DFT results

KAgS in #62 | r²SCAN+rVV10 | electron effective mass 0.86 m0
Cs4AuI2Br in P2/m | r²SCAN+rVV10 | electron effective mass 0.81 m0
Mg2ZnSe2S in #36 | r²SCAN | electron effective mass 0.22 m0
Cs2NaMnF6 in #12 | r²SCAN+U | electron effective mass 22.00 m0